## plasma-free, thermal ALD of TiSi2 on the Si-terminated (111) face of its C54 polymorph, dosing Ti(C6H6)2 before SiH3Cl, doses: 10 Pa for 2 s then 100 Pa for 10 s, with 5 s purges
a mean-field microkinetic model on rev-vdW-DF2 (worse than guessing on published processes) results
remark: this model missed its lab check; the model has no sink for the precursor's carbon, so any that stays limits growth; saturation is unsure, as dense layers rebuild the surface; no growth of TiSi2, with solid SiC favoured; that may be false, as this functional puts deposition too far uphill; the lack of growth may be false, as a ligand can't leave in the model
net areal density of Si atoms added per cycle at 100 °C: 0.00 atoms/nm²
net areal density of Ti atoms added per cycle at 100 °C: 0.00 atoms/nm²